Computed values

Crystal & Case & Method & Remark & Impurity segregation energy with respect to a substitutional lattice site in bulk Al$_{3}$Sc (negative if bound) [eV] \\
\hline
Ta substituting for Sc at the Σ5 (210)[001] symmetric tilt grain boundary in L1_2-Al$_{3}$Sc & replacing the most tightly squeezed scandium atom, one solute atom for every 1.12 nm² & DFT-r2SCAN & not checked against measurements & -0.14 \\